Simulation summary

According to LDA, Si_i⁰ in La6SiP2S3 (C2/m) (cell size N_atoms = 36) has an electronic DOS in a window of about ±0.4 eV centered on the Fermi energy of 0.351 states/eV per atom.
At the HSE06 level, Ba2YPdO6 (Fm-3m) (remark: doubtful: the average over energy may be far from the value at the Fermi level itself, and can even change the other way) shows an electronic DOS in a window of about ±0.4 eV centered on the Fermi energy of 0.737 states/eV per atom.
At the PBEsol level, Co_Ni in MnNiSn (F-43m) (site fraction 1/8) shows an electronic DOS in a window of about ±0.4 eV centered on the Fermi energy of 0.705 states/eV per atom, a spin polarization near the Fermi level of 12.87 %, a net spin magnetic moment per cell of 24.6 μB and a maximum local spin moment of 3.248 μB.
At the BEEF-vdW level, As_Se in Cu2InSeS2 (Cc) (site fraction 1/6) shows an electronic DOS in a window of about ±0.4 eV centered on the Fermi energy of 0.474 states/eV per atom.
According to HISS, a neutral Au vacancy in PdAu2Al6 (C2/m) (45-atom cell) has an electronic DOS in a window of about ±0.4 eV centered on the Fermi energy of 0.270 states/eV per atom.
At the vdW-DF2 level, V_Al⁰ (site 1 of 6) in Ta2NbNi3Al6 (Cm) (cell size N_atoms = 36) shows an electronic DOS in a window of about ±0.4 eV centered on the Fermi energy of 0.674 states/eV per atom.
According to HSE06, Sr_Ca in CaPd2Sb (Pnma) (site fraction 1/8) has an electronic DOS in a window of about ±0.4 eV centered on the Fermi energy of 0.223 states/eV per atom.
According to r2SCAN+D3(BJ)-ATM+SOC, L11 PdAg (R-3m) has an electronic DOS in a window of about ±0.4 eV centered on the Fermi energy of 0.442 states/eV per atom.
According to HISS, V_Pt⁰ (next to 12 Pt) in Pt7Ag (Fm-3m) (cell size N_atoms = 32) has an electronic DOS in a window of about ±0.4 eV centered on the Fermi energy of 0.732 states/eV per atom.
According to PBEsol, Ti6O (C2/m) has an electronic DOS in a window of about ±0.4 eV centered on the Fermi energy of 0.894 states/eV per atom.
According to r2SCAN+rVV10, H_i⁰ in Fr2CuF6 (Fm-3m) (cell size N_atoms = 36) (remark: doubtful: the cells may differ in a second way, such as a distortion that only some of them made, so their differences needn't come from the stated change) has an electronic DOS in a window of about ±0.4 eV centered on the Fermi energy of 0.230 states/eV per atom.
According to HSE06, Pt_i⁰ in La6IrCoPt2 (R3) (cell size N_atoms = 30) has an electronic DOS in a window of about ±0.4 eV centered on the Fermi energy of 0.603 states/eV per atom.
At the r2SCAN+SOC level, Cl_C (site 3 of 4) in Ta5Nb2C7 (R-3m) (14.3% Cl substitution) shows an electronic DOS in a window of about ±0.4 eV centered on the Fermi energy of 0.302 states/eV per atom.
According to HSE06, Ta_Ti in TiNi2ZnAl4 (I4/mmm) (site fraction 1/4) has an electronic DOS in a window of about ±0.4 eV centered on the Fermi energy of 0.279 states/eV per atom.
According to PBEsol, Ru substituting for Co in Mn2Fe3Co (P3m1) (1 in 6) has an electronic DOS in a window of about ±0.4 eV centered on the Fermi energy of 1.163 states/eV per atom, a spin polarization near the Fermi level of 48.95 %, a net spin magnetic moment per cell of 64.17 μB and a maximum local spin moment of 2.389 μB.
At the MS0 level, Sn substituting for Ga in a sheet of Ni3GaTe2 (25% Sn) shows an electronic DOS in a window of about ±0.4 eV centered on the Fermi energy of 0.556 states/eV per atom.